Simulation summary

- Pb2SnTiO6 in Fm-3m: DFT (PBE) computed energy band gap 2.53 eV
- HfSnO4 in P-4m2, #115: hybrid DFT (HSE06) computed energy band gap 3.31 eV
- Hf3N2O3 in Cmcm: vdW-DF-cx computed energy band gap 3.25 eV
- Co3S4 in Fd-3m: PW91 computed energy band gap 0.00 eV
- Mg2Pd in P6_222, #180, at the lattice parameters of Mg2Cu: DFT (PBEsol) computed energy band gap 0.00 eV
- Li2Br3 in R-3c, #167: r²SCAN+D4 computed energy band gap 0.00 eV
- Y3ScO6 in P3m1, #156: PW91 computed energy band gap 3.66 eV
- Ti2NbTa2C5 in R3m, #160, at 1.5 GPa: DFT (PBEsol) computed energy band gap 0.00 eV
- SnGeSi2O8 in P3, #143, at 2 GPa: r²SCAN+D3(BJ) computed energy band gap 3.71 eV
- germanium(II) oxide in Fm-3m, #225: hybrid DFT (HSE06) (remark: doubtful: the step to a band edge, which was taken from another method's bands, may not hold here) computed energy band gap 0.00 eV
- AgGaTe2 in I4/mcm: DFT (PBEsol) computed energy band gap 0.00 eV [measured: AgGaTe2 (chalcopyrite, I-42d): band gap 1.35 eV]
- SiSn in P-6m2: GW (G0W0 from PBE) computed energy band gap 0.51 eV